Q: What does transition-state theory on optB88-vdW//r²SCAN+rVV10 (no better than guessing on published processes) give for the initial uptake of tricarbonyl(trimethylenemethane)ruthenium with no inhibitor on bare CoSi2(111), ending in a Si-Co-Si trilayer versus amorphous SiO2 with 4.1 OH per nm² (precursor at 10 Pa) (remark: r2SCAN+rVV10 missed its lab check on sticking probabilities; first steps on ideal surfaces, not a film's selectivity; one patch of a glass that a learned potential made; the reference surface relaxed to a lower form; the slab has a lower form; this approach missed its lab check on selectivity; uptake on CoSi2(111) may be too high)?
A: The log10 of the uptake rate on CoSi2(111) over that on SiO2 at 150 °C is 4.6.